First-principles data

1. a-InGaZnO4 (low density, 5.24 g/cc), Ga atom (bonded to 4 O; 3.77 Å from the defect) at interstitial H (charge -1; as H on metal; nearest metals Ga at 1.6 Å, Ga at 2.5 Å, In at 2.7 Å, Ga at 3.2 Å and Ga at 3.8 Å): LAK on r2SCAN geometries (remark: such values missed their lab check; a learned potential made the glass; usually not the lowest form at this charge) ⁷¹Ga quadrupole coupling constant (C_Q) 14.1 MHz